Simulation summary

Crystal  Symmetry  System  Theory  Result
InCu₂SeS₂  Cc  -  r²SCAN+D3(BJ)-ATM  formation energy from the elements -0.5 eV per atom
Cu₃Ba₂O₅  Cmmm  neutral O monovacancy (VO) (site 3 of 3), calculated in a cell of 50 atoms  rMS-RPBEl  D(E) averaged from about 0.4 eV below to about 0.4 eV above E_F 0.250 states/eV per atom